r2SCAN meta-GGA predicts that a Si dangling bond (backed by three Si, a model of the Pb1 centre) near the interface of SiO₂ on (001)-oriented Si (structure model 2) (1.1 Å into the Si from interface 2, total charge 0, reaction: Si-H → H in one of that atom's back bonds) (remark: one path at one site in one model; the bonds that change differ from those named; an end point may not be fully relaxed; more than one step, with one saddle converged; the same calculation in HSE06 missed its lab check) has an energy barrier from the initial state to the transition state of 1.85 eV.

RPBE gives a germanium dangling bond with two Si back-bonds and one Ge back-bond near the SiO₂/Si₀.₇₅Ge₀.₂₅(001) interface, Si₀.₇₅Ge₀.₂₅ relaxed (0.9 Å into the Si0.75Ge0.25 from interface 1, total charge 0, reaction: Ge• + H2 → Ge-H + H) (remark: one path at one site in one model; the released atom ends up bonded, not free; an end point may not be fully relaxed; the same calculation in HSE06 missed its lab check) an energy barrier from the initial state to the transition state of 1.26 eV, a reverse reaction barrier of 0.42 eV and a reaction energy of 0.84 eV.

HISS predicts that a C dangling bond (three Si back bonds) near the interface of SiO₂ with the polar faces of 4H-SiC (0.8 Å into the 4H-SiC from interface 2, the C face, (000-1), of 4H-SiC against SiO2, total charge +1, reaction: C-H + H on an anion → bare C + H2) (remark: one path at one site in one model; the same calculation in HSE06 missed its lab check) has an energy barrier from the initial state to the transition state of 4.13 eV, a reverse reaction barrier of 0.41 eV and a reaction energy of 3.72 eV.

HISS gives ordinary oxygen site in the vicinity of the interface of amorphous SiO₂ on amorphous InGaZnO₄, model #2 (0.5 Å into the amorphous InGaZnO4 from interface 1, total charge +1, reaction: O-H → H on another O, sought towards the channel's middle) (remark: one path at one site in one model; an end point may not be fully relaxed; may include a change elsewhere in the stack; the path dips below its start; not checked against measurements) an energy barrier from the initial state to the transition state of 0.61 eV and a reaction energy of 0.07 eV.

HSE06 hybrid DFT gives V_O near the Si₄O₅N₂/Si(001) interface (0.3 Å into the amorphous Si4O5N2 from interface 1, total charge 0, reaction: Si-Si + HCl → Si-Cl + H-Si) (remark: one path at one site in one model; not checked against measurements) an energy barrier from the initial state to the transition state of 1.79 eV, a reverse reaction barrier of 1.73 eV and a reaction energy of 0.06 eV.

r2SCAN meta-GGA gives vacant O site near the boundary between non-crystalline HfO₂ and non-crystalline SiO₂ (2.0 Å into the amorphous HfO2 from interface 1, total charge +2, reaction: H in the O vacancy + H on a nearby anion → the vacancy + H2) (remark: one path at one site in one model; may include a change elsewhere in the stack; not checked against measurements) an energy barrier from the initial state to the transition state of 0.91 eV, a reverse reaction barrier of 0.13 eV and a reaction energy of 0.78 eV.

r2SCAN meta-GGA gives a near-interface dangling-bond defect on a Si atom bonded to three other Si atoms, in HfO₂/SiO₂ on (001) silicon (0.6 Å into the Si from interface 4, the lower (001) face of Si against SiO2, total charge 0, reaction: Si-H → bare Si + H on a nearby anion) (remark: one path at one site in one model; the same calculation in HSE06 missed its lab check) an energy barrier from the initial state to the transition state of 2.28 eV.